Simulation summary

Compound; System; Theory; Remark; Result
Ge–O bond cleavage in Ge(OH)3-OSiH3 (a cluster model of SiGe oxide) by HCl in aqueous solution; 3 further explicit waters, etchant at 1 mol/L, its parts already together, associative path; ωB97M-V/SMD//B3LYP-D4; this method missed its lab check; "electronic energy change on forming the reactant complex from the isolated reactants -51.4 kJ mol⁻¹; ΔE_elec of TS1 (Ge-Cl formation) vs. separated reactants -43.6 kJ mol⁻¹; electronic energy of INT1 (adduct) relative to the isolated reactants -49.7 kJ mol⁻¹; second-step (2 H transfers) transition-state electronic energy relative to the reactants at infinite separation -33.6 kJ mol⁻¹; electronic energy of the second reaction intermediate (adduct) measured from the reactants at infinite separation -38.3 kJ mol⁻¹; third-step (Ge–O bond scission) transition-state electronic energy relative to the reactants at infinite separation -32.4 kJ mol⁻¹"
aqueous Si-O hydrolysis of low-k OSG (cluster model Si(OSiH3)2(CH3)-OSiH3); 3 further explicit waters, in pure water, associative path; ωB97M-V/SMD//B3LYP-D4; this method missed its lab check; "electronic energy change on forming the reactant complex from the isolated reactants -25.1 kJ mol⁻¹; ΔEel(separated reactants → TS1, Si–O formation + 2 H transfers) 55.0 kJ mol⁻¹; electronic energy of INT1 (adduct) relative to the isolated reactants 46.1 kJ mol⁻¹; second-step (H transfer) transition-state electronic energy relative to the reactants at infinite separation 48.2 kJ mol⁻¹; electronic energy of the second reaction intermediate (adduct) measured from the reactants at infinite separation 37.7 kJ mol⁻¹; electronic energy of the third transition state relative to the separated reactants (Si-O breaks and 3 H transfers) 58.6 kJ/mol"
aqueous-phase scission of the germanium–silicon bond in Ge(SiH3)2(OH)-SiH3 (a molecular model for SiGe) by the F⁻ ion; 3 further explicit waters, etchant at 1 mol/L, associative path; ωB97M-V/SMD//B3LYP-D4; this method missed its lab check; "electronic energy change on forming the reactant complex from the isolated reactants -42.3 kJ mol⁻¹; electronic energy of INT1 (adduct) relative to the isolated reactants -27.6 kJ mol⁻¹; relative electronic energy of TS2 (Ge-Si scission, separated reactants as zero) 73.4 kJ mol⁻¹; electronic energy of the second intermediate (bond cleaved, new group on the central atom) relative to the separated reactants 64.7 kJ mol⁻¹; electronic energy of TS3 (H transfer) relative to the separated reactants 89.6 kJ mol⁻¹; electronic energy of the post-reactive complex measured from the reactants at infinite separation -35.9 kJ mol⁻¹"
aqueous-phase reaction in which HO2⁻ oxidizes the Ge-Ge bond of the germanium model cluster GeH(GeH3)F-GeH3; 3 further explicit waters, etchant at 1 mol/L, multistep oxidation; ωB97M-V/SMD//B3LYP-D4; this method missed its lab check; "electronic energy change on forming the reactant complex from the isolated reactants -29.4 kJ mol⁻¹; relative electronic energy of the adduct intermediate (separated reactants set to zero) -76.2 kJ mol⁻¹; electronic energy of the second transition state relative to the separated reactants (Ge-O forms, Ge-Ge breaks and O-O breaks) 15.3 kJ/mol; electronic energy of the post-reactive complex measured from the reactants at infinite separation -443.8 kJ mol⁻¹"
neutral aqueous hydrolysis of Hf(OH)3–OHf(OH)3 (a cluster mimicking HfO2) at the Hf–O bond; 3 further explicit waters, in pure water, hydrolysis; ωB97M-V/SMD//B3LYP-D4; "this method missed its lab check; includes the metal's uptake of water; the metal may hold too few waters; forms with a further bridge, which can be much lower, were left out"; "electronic energy change on forming the reactant complex from the isolated reactants -167.8 kJ mol⁻¹; transition-state electronic energy for Hf–O bond cleavage relative to separated reactants -108.0 kJ mol⁻¹; electronic energy of the post-reactive complex measured from the reactants at infinite separation -121.0 kJ mol⁻¹"
aqueous-phase Si–O bond scission in the SiO2 model cluster Si(OSiH3)2F-OSiH3 by H2O with the assistance of F⁻; 3 further explicit waters, etchant at 1 mol/L, associative path; ωB97M-V/SMD//B3LYP-D4; this method missed its lab check; "electronic energy change on forming the reactant complex from the isolated reactants -51.9 kJ mol⁻¹; ΔE_elec of TS1 (Si-O formation) vs. separated reactants -28.5 kJ mol⁻¹; electronic energy of INT1 (adduct) relative to the isolated reactants -42.8 kJ mol⁻¹; second-step (2 H transfers) transition-state electronic energy relative to the reactants at infinite separation -22.7 kJ mol⁻¹; electronic energy of the second reaction intermediate (adduct) measured from the reactants at infinite separation -47.3 kJ mol⁻¹; E_elec of the Si–O cleavage/H-transfer transition state TS3 relative to the sum of the isolated reactant energies -25.7 kJ mol⁻¹"
aqueous oxidation of the Si-Si bond of SiH3-SiH3 (a cluster model of silicon) by H2O2 with H3O⁺; 3 further explicit waters, etchant at 1 mol/L, its parts already together, one-step oxidation; ωB97M-V/SMD//B3LYP-D4; this method missed its lab check; "electronic energy change on forming the reactant complex from the isolated reactants -15.9 kJ mol⁻¹; electronic energy of the transition state relative to the separated reactants (2 Si-O bonds form, Si-Si breaks, O-O breaks and 3 H transfers) 98.7 kJ/mol; electronic energy of the post-reactive complex measured from the reactants at infinite separation -536.7 kJ mol⁻¹"
aqueous-phase Si–O bond scission in the SiO2 cluster model Si(OH)F2-OSiH3 by HF in the presence of acetic acid; 3 further explicit waters, etchant at 1 mol/L, its parts already together, associative path; ωB97M-V/SMD//B3LYP-D4; this method missed its lab check; "electronic energy change on forming the reactant complex from the isolated reactants -38.5 kJ mol⁻¹; ΔE_elec of TS1 (Si-F formation) vs. separated reactants -27.4 kJ mol⁻¹; electronic energy of INT1 (adduct) relative to the isolated reactants -65.9 kJ mol⁻¹; second-step (H transfer) transition-state electronic energy relative to the reactants at infinite separation -40.9 kJ mol⁻¹; electronic energy of the second reaction intermediate (adduct) measured from the reactants at infinite separation -46.0 kJ mol⁻¹; electronic energy of the post-reactive complex measured from the reactants at infinite separation -52.2 kJ mol⁻¹"